| formula | space group | functional | plasma frequency ω_p [eV] | r.m.s. Fermi speed [×10⁵ m/s] | product of resistivity and mean free path [×10⁻¹⁶ Ω m²] | ω_p,min [eV] | plasma frequency along the direction where it is highest [eV] | product of resistivity and electron mean free path along the most favourable axis [×10⁻¹⁶ Ω m²] |
|---|---|---|---|---|---|---|---|---|
| Ni-Pt compound NiPt₃ | C2/m | r²SCAN | 6.06 | 4.86 | 7.62 | 4.39 | 7.43 | 5.20 |